Simulation summary

When interstitial H near the HfO2/GaAs(110) interface (0.2 Å into the GaAs from interface 2, the lower (110) face of GaAs against HfO2, bonded to 1 O at charge +1, bonded to 2 Hf at charge -1) is calculated with HISS (remark: one site in one model; one charge is only metastable; its depth differs with its charge; the same calculation in HSE06 missed its lab check), the E(0/-1) − E_V, with E_V of GaAs is -0.14 eV.